First-principles data

Formula & Symmetry & Case & Functional & Remark & Result \\
\hline
Mo₄NbTa₃ & No. 123 & point defect Ti_Nb, 1/4 substitution & r²SCAN & - & a 4.543 angstrom; unit-cell parameter c 6.425 angstrom; average bond length at the dopant site (8 nearest neighbors) 2.784 angstrom; relative change in volume per atom -0.396 % \\
Al₂Sc₆N & No. 225 & - & r²SCAN & - & a 8.866 angstrom; ρ_calc 3.219 g/cc; average nearest-neighbour interatomic distance 2.388 angstrom; ⟨d_NN⟩ for Sc 2.174 angstrom \\
Zn2PN3 & Cmc21 & Sb substituting for P, 8.33% Sb & HSE & - & a 9.418 angstrom; cell length b 5.478 angstrom; unit-cell parameter c 4.965 angstrom; average bond length at the dopant site (4 nearest neighbors) 1.941 angstrom; relative change in volume per atom 1.853 % \\
Rh₅HfY₄ & No. 123 & - & r²SCAN & - & a 3.339 angstrom; unit-cell parameter c 17.40 angstrom; ρ_calc 8.979 g/cc; average nearest-neighbour interatomic distance 2.888 angstrom; minimum atomic pair distance r_min 2.800 angstrom \\
brownmillerite Sr2In2O5 & Ima2 & Al substituting for In (6-fold site), 1 in 8 & r²SCAN & - & a 16.02 angstrom; cell length b 5.921 angstrom; unit-cell parameter c 5.725 angstrom; average bond length at the dopant site (6 nearest neighbors) 1.981 angstrom; relative change in volume per atom -3.328 % \\
Ga3Bi & P4mm & Si substituting for Ga (next to 4 Bi and 4 Ga), 1 in 24 & GGA-PBEsol & - & a 4.010 angstrom; unit-cell parameter c 5.421 angstrom; average bond length at the dopant site (8 nearest neighbors) 2.884 angstrom; relative change in volume per atom -0.259 % \\
Pb4CdTe5 & C2/m & - & HSE & - & a 7.878 angstrom; cell length b 4.548 angstrom; unit-cell parameter c 18.71 angstrom; ρ_calc 7.901 g/cc; average nearest-neighbour interatomic distance 3.195 angstrom; angle between the a and c axes of the conventional cell 98.07 degrees \\
WBa₂O₅ & No. 62 & point defect Au_W, 1/4 substitution & r²SCAN & - & a 7.432 angstrom; cell length b 5.723 angstrom; unit-cell parameter c 11.54 angstrom; average bond length at the dopant site (6 nearest neighbors) 1.997 angstrom; relative change in volume per atom -0.021 % \\
TiO & P-62m & Ni substituting for Ti (6-fold site), 1 in 18 & r²SCAN & - & a 4.995 angstrom; unit-cell parameter c 2.862 angstrom; relative change in volume per atom 0.436 % \\
Ni₃PtFe₃Mn & No. 8 & - & GGA-PBEsol & not the ground state & a 8.746 angstrom; cell length b 5.051 angstrom; unit-cell parameter c 4.406 angstrom; ρ_calc 10.74 g/cc; average nearest-neighbour interatomic distance 2.481 angstrom; mean nearest-neighbour (NN) distance of manganese for a coordination number of 12 2.535 angstrom \\
Co4Cu & P-6m2 & - & GGA-PBEsol & - & a 2.461 angstrom; unit-cell parameter c 20.12 angstrom \\
Ba2SeTe & Pmmn & S substituting for Se, 1 in 8 & r²SCAN & - & a 4.815 angstrom; cell length b 6.872 angstrom; unit-cell parameter c 9.698 angstrom; average bond length at the dopant site (6 nearest neighbors) 3.317 angstrom; relative change in volume per atom -0.560 % \\
beta-dialuminium titanium pentaoxide & No. 63 & point defect C_O (next to 3 Al and 1 Ti), 1/30 substitution & HSE & - & a 3.600 angstrom; cell length b 9.370 angstrom; unit-cell parameter c 9.723 angstrom; average bond length at the dopant site (4 nearest neighbors) 2.141 angstrom; relative change in volume per atom 1.474 % \\
Mo₂NbSe₂Te₄ & No. 156 & point defect I_Te (site 3 of 4), 1/16 substitution & r²SCAN+rVV10 & - & a 3.516 angstrom; unit-cell parameter c 21.03 angstrom; average bond length at the dopant site (3 nearest neighbors) 2.761 angstrom; relative change in volume per atom -0.616 % \\
IrCs₃F₆ & No. 12 & point defect K_Cs (6-fold site), 1/9 substitution & GGA-PBEsol & - & a 11.33 angstrom; cell length b 6.581 angstrom; unit-cell parameter c 6.655 angstrom; average bond length at the dopant site (6 nearest neighbors) 2.584 angstrom; relative change in volume per atom -3.460 % \\
NbS & P3m1 & Cr substituting for Nb, 1 in 18 & r²SCAN & - & a 3.301 angstrom; unit-cell parameter c 3.312 angstrom; average bond length at the dopant site (6 nearest neighbors) 2.518 angstrom; relative change in volume per atom 0.026 % \\